[PBEsol] wurtzite beryllium monoxide [P63mc, #186], bromine interstitial migration, path: the lowest for long-range travel within one plane, charge +1 (remark: not checked against measurements): migration barrier = 1.78 eV
[r2SCAN+rVV10 on r2SCAN geometries] initially bare Mo(100), then modified (added S: 7.6 per nm²), recoil ejection of MoS from the surface, kick along the outward normal to the group MoS as a whole with ligands that it shared with its neighbours, which has 9 Mo-Mo, 3 Mo-S and 4 S-Mo bonds to the surface and whose Mo lies 1.25 Å below the highest atom, 0.79 nm² cell at 0 K (remark: the same calculation in r2SCAN missed its lab check on differences between elements' cohesive energies): frozen-atom removal energy (to take neutral MoS far away with every atom frozen) = 9.79 eV
[PBEsol ΔSCF on HSE06 geometries] amorphous HfO2 on amorphous In2O3, O atom (bonded to 4 Hf at 2.05 to 2.64 Å; 3.0 Å from the defect's centre; 5.6 Å into the amorphous HfO2 from the other interface) at an O vacancy with added F (charge +1; 5.5 Å into the amorphous HfO2 from the interface) in a stack (remark: atoms' shifts narrowly missed their lab check; one small model of the interface): core-level O 1s binding-energy shift (relative to the same atom without the defect) = 0.20 eV, initial-state part of the O 1s shift (relative to the same atom without the defect) = 0.21 eV, final-state (screening) part of the O 1s shift (relative to the same atom without the defect) = -0.01 eV
[harmonic transition-state theory on rev-vdW-DF2] reaction Co(tmeda)Cl2* + O* → Co(CH3N(CH3)CH2CHN(CH3)CH3)Cl2* + OH* on Co(0001), tmeda: tetramethylethylenediamine (remark: this method missed its lab check on barriers; a bond is so stretched that an adsorbate may be little more than its pieces; the barrier may be far too high, as the path may not begin at the reactant's lowest pose; further bonds break past the saddle): log10 of the forward rate constant in s⁻¹ (200 °C, per site at unit coverages) = -11.9, log10 of the forward rate constant in s⁻¹ (300 °C, per site at unit coverages) = -7.2, log10 of the forward rate constant in s⁻¹ (400 °C, per site at unit coverages) = -3.9
[HSE06] cubic scandium sesquioxide, silicon substituting for oxygen, chemical potentials referenced to the elemental phases (remark: not checked against measurements): formation energy with Fermi level at valence band top (charge -2) = 19.76 eV
[DD-PBE0 on HSE06 geometries] corundum (aluminum(III) oxide), pair made of lanthanum substituting for aluminum and zinc substituting for aluminum, q = 0, S = 1/2, approximately C1 symmetry: net spin on all the Al atoms = -0.01 electrons, net spin on all the La atoms = 0.02 electrons, net spin on all the O atoms = 0.99 electrons, net spin on all the Zn atoms = 0.00 electrons
[r2SCAN+rVV10] GaN(10-10):OH,H (one OH per top Ga, one H per top N) with 2.0 OH nm⁻² → F, surface unit cell of 0.99 nm²: mean Bader charge before the modification (surface Ga bonded to 1 F of the added atoms) = 1.75 e, mean Bader charge after the modification (surface Ga bonded to 1 F of the added atoms) = 1.79 e, mean length of the intact back bonds to N before the modification (surface Ga bonded to 1 F of the added atoms) = 1.946 Å, mean length of the intact back bonds to N after the modification (surface Ga bonded to 1 F of the added atoms) = 1.935 Å
[r2SCAN on r2SCAN+rVV10 geometries] amorphous Na2Si2O5, one N2 molecule (remark: not checked against measurements; a learned potential made the glass): solution energy at the lowest site (from the free gas, negative if bound, median over 5 cells) = 0.17 eV
[HSE06 ΔSCF on r2SCAN+rVV10 geometries] clean m-HfO2(-111), N atom (in C8H24N4Ta; bonded to 2 C and Ta; N-C 1.45 to 1.46 Å, N-Ta 2.02 Å) of the adsorbed product of the step Ta(NMe2)5 → Ta(NMe2)4* + NMe2*, coverage 0.76 × 10¹⁴ cm⁻² (remark: its lab check passed, but had no case like this; the product may have lower forms): core-level N 1s binding energy (from the vacuum level of the adsorbate-free surface, calibrated to one measured line) = 403.31 eV
[one-shot HSE06 on r2SCAN+rVV10 orbitals and geometries] a free-standing (101) film of 6 cation layers cut from tetragonal (P42/nmc) ZrO2, indexed on a 3.6 × 3.6 × 5.2 Å cell, bare, doped with 2 Sm for Zr and 1 O vacancy per 45 Å² cell, dopants in the outermost cation layer (remark: the same calculation in r2SCAN+rVV10 missed its lab check; the doped film is only metastable with the dopants in the middle): segregation energy from the film's middle (negative if favorable) = -0.632 eV per Sm
[r2SCAN on HSE06 geometries] 4H-SiC [P63mc], As on Si's site next to Ti on Si's site, 4H polytype, charge 0, spin 1/2, on the hexagonal site of Si and the quasi-cubic site of Si, about Cs symmetry, nucleus: Si with 4 C at 1.85 to 1.91 Å, 2.96 Å from the atom with the most spin, mean of 2 alike (remark: the isotropic part lacks core polarization): isotropic ²⁹Si hyperfine coupling a = -13.3 MHz, axial ²⁹Si hyperfine coupling b (A∥ = a + 2b) = -0.67 MHz
[PBE0-D3(BJ) on r2SCAN+rVV10 geometries] hydrogenated amorphous silicon, with 10% H (modelled as H12Si108), reaction Si-H + H2S → Si-SH + H2 of one molecule with one Si-H bond, at one 1.5 Å bond picked for a low transition state, with the attacked Si bonded to 1 H and 3 Si, and the leaving H to 1 Si (remark: not checked against measurements; a learned potential made the glass; other bonds change too; some cells of the glass have a lower form): energy of the molecule beside the bond before it reacts (relative to the free gas and the empty glass) = -0.56 eV
[r2SCAN+rVV10] a 4-atom Sn cluster on TiN(111), with a full layer of F in the places of the next N, lowest form found, unreacted with the surface (remark: this method missed its lab check; an idealized termination): binding energy per atom against free atoms (positive if bound) = 2.44 eV, energy to split into adsorbed clusters of 2 and 2 atoms = 3.98 eV
[ωB97M-V/SMD//B3LYP-D4] reaction in which peracetic acid oxidizes the Si–Ge bond of the SiGe model cluster Si(OH)3–Ge(SiH3)3 in water, multistep oxidation in 1 M etchant with 3 extra explicit solvent waters (remark: this method missed its lab check): electronic energy of the reactant complex relative to the separated reactants = -53.0 kJ/mol, electronic energy of the first transition state relative to the separated reactants (Si-O forms and H transfer) = 4.9 kJ/mol, electronic energy of the intermediate relative to the separated reactants (adduct) = -13.4 kJ/mol, electronic energy of the second transition state relative to the separated reactants (Ge-O forms, Si-Ge breaks and O-O breaks) = 0.9 kJ/mol, electronic energy of the product complex relative to the separated reactants = -512.2 kJ/mol
[PBEsol] bare Ru(0001), band of the symmetric stretch of H bonded to Ru and Si (mixed with the antisymmetric stretch of H bonded to Ru and Si; 2 modes per cell) at the reacting site before the step SiH3* → SiH2* + H* (earlier: SiH4 dissociates at its bond to H), 1.0 nm² cell (remark: not checked against measurements; other bonds also changed, which the equation doesn't show): infrared intensity (per cell, field normal to the surface) = 9.1 km/mol
[DD-PBE0 on r2SCAN geometries] Ir interstitial in a-AlN, charge +2, Fermi level at the gap centre, ⟨lowest-energy site⟩ averaged over the simulation cells (remark: not checked against measurements; a learned potential made the glass; charge or spin leaves the guest in some cells): solution energy (against a free Ir atom) = -3.04 eV
[PBEsol ΔSCF on r2SCAN+rVV10 geometries] hydroxylated hexagonal La2O3(0001) (10.0 OH/nm²), N atom (in C4H13N2OZr; bonded to 2 C and Zr; accepting an H bond from O; one of 2 alike) of the adsorbed product of the step O-Zr(NMe2)3* + H2O → O-Zr(NMe2)2(OH)* + HNMe2 (earlier: Zr(NMe2)4 binds at O-H and loses NMe2 as HNMe2), coverage 0.83 × 10¹⁴ cm⁻² (remark: its lab check passed, but had no case like this; one of several forms of this termination; the surface is metastable, as it has a lower form; the product may have lower forms; a little less sure, as it converged slowly): core-level N 1s binding energy (from the vacuum level of the adsorbate-free surface, calibrated to one measured line) = 401.03 eV
[r2SCAN] VN [Fm-3m], in shear on (001) along [110], other stresses relaxed (remark: in r2SCAN the structure is unstable, or nearly so, even before it's strained; run without spin, though a magnetic state lies lower at the highest stress): volume change (at 40.2% shear strain) = 2.0 %, volume change (at 42% shear strain) = 6.6 %
[optB88-vdW//rev-vdW-DF2] reaction Ir(CH2CHCHCH2)(Cp)* → Ir(CH2CHCHCH2)* + (Cp)* on Ir(111) precovered with 1.9 (Cp) per nm², 1.61 nm² surface supercell (remark: the same calculation in rev-vdW-DF2 missed its lab check on clean surfaces' barriers; the layer has a lower arrangement that the search missed; any barrier to entering the layer is left out; DFT didn't follow the whole path): energy of the transition state relative to the gas-phase reactant = -0.06 eV
[rev-vdW-DF2] reaction IrCl(CO)3* → Ir(CO)3* + Cl* on Si-terminated IrSi(011) (axes b < a < c) precovered with 7.6 CH3 per nm², 1.57 nm² surface supercell (remark: the saddle has no imaginary mode on a rigid slab; the surface itself rearranges; the layer rearranges into a higher form than its reference, and a lower one may exist): Ir-Cl distance in the transition state (breaking bond) = 3.11 Å, net Bader charge on the adsorbate in the transition state = -1.60 e, zero-point correction to the forward barrier = 0.01 eV
[PBE0-D3(BJ) on r2SCAN+rVV10 geometries] glassy SnO2, reaction Sn-O + HBr → Sn-Br + H-O of one molecule with one Sn-O bond, for one 1.93 Å Sn–O bond chosen for its low-energy transition state, attacked Sn coordinated by 5 O, leaving O by 2 Sn, Sn–O–Sn angle 128° (remark: a learned potential made the glass): computed gap of the cell at Γ (before the molecule comes) = 3.02 eV
[r2SCAN+rVV10] amorphous Si3N4 with 4.3 NH2 and 4.3 NH per nm², gain peak (mostly the symmetric N-H stretch of hydrogen-bonded NH2 bonded to Si) in the infrared difference spectrum (after less before, reacting groups only, field normal to the surface, 20 cm-1 line width) of the step N-H* + HfCl4 → N-HfCl3* + HCl, 1.2 nm² cell (remark: not checked against measurements; one small patch, and a learned potential made the glass; the product may have lower forms): infrared intensity gained (per cell, as that of one line of the same height) = 35 km/mol
[r2SCAN-D4//ωB97X-D3(BJ)] SiH3Br + H2 → SiH4 + HBr (gas-phase protonolysis) (remark: the same calculation in ωB97M-V missed its lab check on activation energies): activation enthalpy at 298 K (from separated reactants, singlet path) = 206.9 kJ/mol
[r2SCAN] non-crystalline Ga2O3, O atom (bonded to 3 Ga; 2.70 Å from the defect) at an O vacancy (charge 0; the missing O was bonded to 3 Ga; nearest metals Ga at 1.4 Å, Ga at 1.7 Å, Ga at 2.3 Å, Ga at 3.0 Å and Ga at 3.6 Å) (remark: not checked against measurements; a learned potential made the glass; with the core hole its sign may differ): initial-state O 1s binding-energy shift (relative to its element's mean in the defect-free film) = 0.65 eV, initial-state O 1s binding-energy shift (relative to the same atom without the defect) = 0.33 eV
[optB88-vdW//rev-vdW-DF2] Sc(Me-amd)Cp2 adsorbed on Al/Sc-terminated Al3Sc(111) precovered with 3.4 C2H5 per nm², 2.03 nm² cell, Me-amd: N,N'-dimethylacetamidinate (remark: the same calculation in rev-vdW-DF2 missed its lab check on clean surfaces): adsorption energy (negative if bound) = -1.08 eV
[RPBE//r2SCAN+rVV10] (101) surface of α-cristobalite SiO2 with a single-silanol density of 4.9 nm⁻², etch step (*NH)Si(CH3)3 + HCl(g) → *NH2 + SiCl(CH3)3(g) (HCl breaking the last Si-N back bond), 1.63 nm² supercell (remark: not checked against measurements; a proton is already shared or passed in the adsorbed state): adsorption energy before reaction (negative if bound) = -0.31 eV
[rev-vdW-DF2//r2SCAN+rVV10] otherwise H-passivated C(110) diamond surface, reaction C2H4(g) → C2H4* (addition to dangling bonds; one C atom bonds to the bare site) at a bare C atom, next to an H-covered C atom, in-plane cell area 1.07 nm² (remark: r2SCAN+rVV10 missed its lab check on barriers): activation barrier (from the adsorbed state) = 0.53 eV, transition-state energy (relative to the separated reactants) = 0.32 eV, reverse barrier = 0.28 eV, overall barrier (largest rise from any state to a later one) = 0.53 eV
[r2SCAN on HSE06 geometries] germanium, carbon–vacancy pair, measured cell parameters, net charge -1, electron spin 1/2, defect symmetry close to Cs (remark: sensitive to the k-mesh): net spin on all the C atoms = 0.58 electrons, net spin on all the Ge atoms = 0.42 electrons
[LC-ωPBE-D3(BJ)/SMD//B3LYP-D4] aqueous cleavage of the Si-As bond of SiH2(OH)-AsH2 (a cluster model of arsenic-doped silicon) by water (helped by NH3), 3 additional explicit water molecules, 1 M etchant, associative pathway, not the lowest path found (remark: this method missed its lab check): Gibbs energy barrier at 25 °C (largest rise from the reactants or any minimum reached first) = 55.1 kJ/mol
[r2SCAN+rVV10 on r2SCAN geometries] an extra La atom in amorphous Y2Si2O7, charge +1, Fermi level at mid-gap, mean over cells' lowest sites (remark: not checked against measurements; a learned potential made the glass): solution energy (against bulk La) = -2.87 eV, solution energy (against a free La atom) = -7.08 eV
[HSE06 on r2SCAN geometries] non-crystalline In-Ga oxide of metal composition In:Ga = 2:1, In atom (with a share of the trapped electrons; neighbours O at 2.08, 2.25, 2.28, 2.28 and 2.29 Å; nearest metal In at 3.01 Å; 2.08 Å from the defect) at an O vacancy (charge 0; the missing O was bonded to 3 In and 1 Ga; nearest metals In at 2.0 Å, In at 2.1 Å, In at 2.1 Å, Ga at 2.3 Å and Ga at 4.0 Å) (remark: such values missed their lab check, which had only other elements; a learned potential made the glass; it may ionize in a larger cell): quadrupole coupling C_Q of ¹¹⁵In = -179 MHz, field-gradient asymmetry η = 0.85
[PBEsol on rescaled r2SCAN geometries] additional S atom in a-Ti37Al27C36, in one cell, at the most stable site, with nearby atoms Ti 2.41, Ti 2.45, Ti 2.47, Ti 2.52, Ti 2.57, Ti 2.66, Al 2.69, Ti 2.86 Å away, without zero-point energy (remark: not checked against measurements; a most stable site has a host atom moved to another place, and a lower one may have been missed; a learned potential made the glass): solution energy at the most stable site (per atom, from triplet S2 gas) = -2.17 eV